With r2SCAN+rVV10 with HSE06 band edges, we obtain for Pnma Ca2Si(001) on R-3m Ba2NF(10-11) a valence offset (film less substrate) of 1.77 eV and a conduction offset (film less substrate) of 0.61 eV.
Calculations on Au(111) on β-NaFeO2-type LiGaO2(010) with r2SCAN+rVV10 yield a spacing of 2.23 Å.
Calculations on Os3Fe on amorphous ZrO2 with r2SCAN (remark: a learned potential made the glass) yield a work function of the parted electrode of 4.841 eV and a unrelaxed work of separation of 2.203 J/m².
With HSE06 + SOC, we obtain for the interface of GaAsSb (Sb content 93.75%) with In0.25Ga0.75As0.5625Sb0.4375, coherently strained to (110)-oriented InAs an electron barrier from the first layer into the second of -0.608 eV, a hole barrier from the first layer into the second of 0.194 eV, a calculated first layer's gap of 0.544 eV and a calculated second layer's gap of 0.130 eV.
With r2SCAN+rVV10, we obtain for a film of orthorhombic FeB(110) on orthorhombic Ba3P4(110) (remark: this method failed a lab check: work of separation) a work of separation of 1.73 J/m².
Calculations on amorphous Hf0.6Zn0.4O0.97N0.42 in contact with Si with r2SCAN (remark: a learned potential made the glass; this method failed its lab check) yield an insulator density of 8.215 g/cm³ and an insulator's optical permittivity of 4.793.
Calculations on a cubic ErMg(110)/cubic KCl(100) stack with r2SCAN+rVV10 with HSE06 band edges (remark: this method failed a lab check: a barrier's change between two metals on one substrate; 4f levels left out) yield an electron barrier of 1.07 eV and a hole barrier of 5.53 eV.
Calculations on a film of orthorhombic Sb2S3(100) on cubic BN(110) with r2SCAN+rVV10 yield a work of separation of 0.37 J/m², a shortest distance across of 2.10 Å and an interface dipole of -0.69 eV.
With r2SCAN+rVV10, we obtain for a film of orthorhombic Ta5B6(010) on tetragonal InGaSb2(001) [zincblende (100)] a shortest distance across of 2.29 Å.
With r2SCAN+rVV10, we obtain for a film of orthorhombic Pt2Ge3(001) on cubic SrTl(110) a work of separation of 1.74 J/m², a shortest distance across of 2.80 Å and a contact potential of 1.51 eV.
Calculations on a film of hexagonal InN(11-20) on cubic Xe(110) with r2SCAN+rVV10 yield a work of separation of 0.21 J/m², a shortest distance across of 3.42 Å and an interface dipole of 0.51 eV.
With r2SCAN, we obtain for the ZrAl3/diamond(001) metal-semiconductor junction an interface energy of 3.74 J/m².
With r2SCAN+rVV10, we obtain for a film of cubic TbTe(100) on monoclinic Cu2GeS3(010) (remark: this method failed a lab check: work of separation) a work of separation of 1.54 J/m².
Calculations on the rhombohedral RbLaO2(0001)/trigonal CaMg2As2(0001) interface with r2SCAN+rVV10 with HSE06 band edges yield a valence offset (film less substrate) of 0.88 eV and a conduction offset (film less substrate) of 3.78 eV.
With r2SCAN+rVV10, we obtain for Pt3Sn(111) on β-NaFeO2-type LiGaO2(010) a spacing of 2.31 Å.
With r2SCAN, we obtain for the Ba/GaAs(110) metal-semiconductor junction an interface energy of -2.13 J/m².
Calculations on the HfPt3/Ge(001) metal-semiconductor junction with r2SCAN yield an interface energy of 1.07 J/m².
With r2SCAN+rVV10, we obtain for P63/mmc Ti3SiC2(0001) on R-3m Bi4Se3(0001) a work of separation of 3.20 J/m², a shortest distance across of 2.48 Å and a contact potential of -0.22 eV.
With r2SCAN+rVV10, we obtain for a film of cubic Co2MnSi(111) on InSe(0001) (P63/mmc) a shortest distance across of 2.35 Å and an interface dipole of -1.14 eV.
With r2SCAN, we obtain for a film of Zr3In on amorphous HfO2 (remark: a learned potential made the glass) a work function of the parted electrode of 3.409 eV and a unrelaxed work of separation of 3.005 J/m².
Calculations on the interface of GeSn (Sn content 12.5%) with ZnSe, coherently strained to (110)-oriented Ge with HSE06 + SOC yield a hole barrier from the first layer into the second of 1.820 eV, a calculated first layer's gap of 0.266 eV and a calculated second layer's gap of 2.319 eV.
With HSE06 + SOC, we obtain for In0.75Ga0.25P/InP on InP(001) an electron barrier from the first layer into the second of -0.042 eV, a hole barrier from the first layer into the second of 0.089 eV, a calculated first layer's gap of 1.337 eV and a calculated second layer's gap of 1.384 eV.
Calculations on a film of hexagonal LiNbO2(0001) on orthorhombic Ta3N5(001) with r2SCAN+rVV10 yield a work of separation of 1.99 J/m², a shortest distance across of 1.91 Å and an interface dipole of -2.27 eV.
With r2SCAN+rVV10 with HSE06 band edges, we obtain for a vertical PtS2/Mo0.75W0.25Se2 heterostructure of monolayers (remark: this method failed a lab check: barrier for holes) a hole barrier from the lower sheet into the upper of 1.282 eV.
Calculations on R-3m PdCoO2(01-12) on F-43m GaN(110) with r2SCAN+rVV10 yield a shortest distance across of 1.90 Å and an interface dipole of 0.23 eV.
Calculations on a film of cubic SrTiO3(110) (distorted by relaxation) on WS2 monolayer with r2SCAN+rVV10 (remark: it rests on a soft mode; an idealized interface; this method failed its lab check) yield an inverse interface capacitance with relaxed ions of 8.0 m²/F and an added equivalent oxide thickness with relaxed ions of 2.7 Å.
Calculations on interstitial chlorine segregated at the Er3Si5(11-21)/Si(001) interface (incorporated dose: 1.69x10^14 at/cm2) with r2SCAN (remark: another sort of site lies lower; a nearly equal site gives another shift; a lone dopant may differ; an idealized interface; this method failed its lab check) yield an energy relative to the main interface site (as an interstitial, in the interior of Si) of 3.91 eV, an energy relative to the main interface site (as an interstitial, in the interface) of 0.00 eV, an energy relative to the main interface site (as an interstitial, in the interior of Er3Si5) of 2.00 eV and an energy relative to the main interface site (in place of Si, in the interior of Er3Si5) of 0.54 eV.
With r2SCAN+rVV10 with HSE06 band edges, we obtain for CuAu(101) on β-YF3-type YF3(010) an electron barrier of 4.41 eV.
Calculations on a film of Ta3Tl on amorphous SiO2 with r2SCAN with HSE06 band edges (remark: a learned potential made the glass; doubtful) yield a hole barrier of 5.251 eV.
Calculations on a vertical MoTe2/WSe2 heterostructure of monolayers with HSE06 with r2SCAN's spin-orbit shift yield a calculated lower sheet's gap of 1.720 eV and a calculated upper sheet's gap of 1.367 eV.
With r2SCAN+rVV10, we obtain for a film of hexagonal ZrNi3(0001) on cubic Mg2Sn(111) a shortest distance across of 2.51 Å and an interface dipole of 1.57 eV.
With HSE06 with r2SCAN's spin-orbit shift, we obtain for a vertical In2Se3-tet/GaSe heterostructure of monolayers a calculated lower sheet's gap of 2.983 eV and a calculated upper sheet's gap of 1.504 eV.